r2SCAN on HSE06 geometries gives substitutional Hf on the Al site paired with substitutional Si on the Al site in alpha-aluminium oxide (space group R-3c) (charge +1, spin 1/2, about C3 symmetry, nucleus: O with 2 Al at 1.80 to 1.81 Å and 1 Hf at 2.04 Å, 2.39 Å from the atom with the most spin, mean of 3 alike) (remark: this charge is never the stable one) a ¹⁷O quadrupole coupling constant of -2.54 MHz and a ∫(ρ↑ − ρ↓) dV over the atom's Voronoi cell of 0.111 electrons.
r2SCAN+rVV10 predicts that the reaction HfI3* + F* + SiI4(g) → HfI4* + SiFI3(g) at a top Hf atom (originally bonded to 6 F) on amorphous HfOF2 (1.39 nm² surface cell) (remark: not checked against measurements; a state may be metastable; one site of one small amorphous model) has a reaction energy of the ligand's uptake of 0.21 eV.
r2SCAN+rVV10 gives an O atom (in C13H17O4Zr; bonded to C and Zr; accepting 2 H bonds from O) of the adsorbed product of the step O-Zr(MeCp)2(OMe)* + O3 → O-Zr(MeCp)(OMe)(MeCpO3)* (earlier: Zr(MeCp)2Me(OMe) binds at O-H and loses Me as CH4) on α-cristobalite SiO2(101) with 4.9 single silanols per nm² (coverage 0.61 per nm²) (remark: the product may have lower forms) an internuclear distance of the oxygen-carbon bond of 1.43 Å, an internuclear distance of the oxygen-zirconium bond of 2.00 Å, a minimum H···A hydrogen-bond distance with this atom as acceptor A and O as donor of 1.80 Å and a vertical offset Δz from the highest non-H atom of the pre-adsorption surface of 1.6 Å.
rev-vdW-DF2 gives HCO adsorbed on Si-terminated Mo5Si3(110) a smallest bond length between C of the adsorbate and Mo of the surface of 2.15 Å, a smallest bond length between O of the adsorbate and Si of the surface of 1.71 Å, a carbon–hydrogen bond length in the adsorbate of 1.10 Å and a carbon–oxygen bond length in the adsorbate of 1.40 Å.
r2SCAN meta-GGA gives Bi segregated at the Σ5 (310)[001] symmetric tilt grain boundary in fcc Au (solute on the Au site 1.4 Å away from the interface plane, boundary area of 0.54 nm² per solute atom) (remark: this method missed its lab check) an energy change on moving the solute from a substitutional site in bulk Au to the segregation site of -0.91 eV.
HSE06-D3(BJ)//r2SCAN+rVV10 gives the reaction O-H* + SiH3(NiPr2) → O-SiH3* + HNiPr2 (first ligand exchange) on hydroxylated monoclinic ZrO2 (-111) with terminal OH, bridging OH and H2O densities of 2.3, 2.3 and 2.3 nm⁻² respectively (1.33 nm² surface cell) (remark: not checked against measurements; other bonds change too) an E_ads before reaction (negative = bound) of -1.42 eV, an E_rxn (separated products vs. separated reactants) of -0.69 eV, a reaction energy from separated reactants to adsorbed products, before desorption of -1.73 eV and a desorption energy of the gaseous product of 1.04 eV.
r2SCAN on HSE06 geometries predicts that substitutional Os on the Hf site in m-hafnium dioxide (charge 0, spin 1, about C1 symmetry, nucleus: Os with 6 O at 1.94 to 2.17 Å, part of the defect and with the most spin) has a ∫(ρ↑ − ρ↓) dV over the atom's Voronoi cell of 1.469 electrons.
rev-vdW-DF2 predicts that SiH2Cl2 on unpassivated TaC(100) (adsorbed as the whole molecule, 0.78 per square nanometre) (remark: the same calculation in r2SCAN+rVV10 missed its lab check; at best metastable, as a reacted form is lower in r2SCAN+rVV10) has a ΔE_ads (negative means binding) of -1.64 eV.
DFT-LDA predicts that Janus monolayer TaOBrI of NbOI2 type with Br on top and I on the bottom (geometry optimization started from a polar phase) (remark: not checked against measurements; it has no polar well) has a lattice vector length along the metal-oxygen chain axis of 3.832 Å, a halogen-bridged-axis lattice constant of 7.123 Å, a thickness between the outermost atomic planes of 4.36 Å, a metal-metal distance alternation across the halogen bridges, long minus short of 1.128 Å and an electric potential of the vacuum above relative to the vacuum below of -0.562 V.
r2SCAN-D4/SMD//B3LYP-D4 gives Si-Cl scission by OH⁻ (aq., Si(SiH3)3-Cl cluster for post-halogen-etch Si) (adduct-free direct pathway, 1 M etchant, 3 added explicit waters) (remark: this method missed its lab check; the change with temperature is unreliable) a log10 of the reaction rate per bond in 1/s from the Eyring equation at 80 °C with 1 M etchant of 6.6.
r2SCAN + one-dimensional multiphonon theory with HSE06 coupling predicts that substitutional Mn on the Y site in cubic yttrium(III) oxide (yttrium site having 6 oxygen neighbours, mean distance 2.28 Å, excess of spin-up over spin-down worth 3 μB at charge +1 and 4 μB at charge 0) (remark: the host also self-traps holes; from an extrapolated curve; such values missed their lab check badly, and real capture can be far faster) has a direct NMP hole capture cross section, 300 K, charge state 0 of 2.1e-16 cm².
ωB97M-V//ωB97X-D3(BJ) predicts that gaseous Cu(acac)(py) (name: (acetylacetonato)(pyridine)copper) has a ΔE for cation relaxation from the neutral equilibrium structure of -0.48 eV.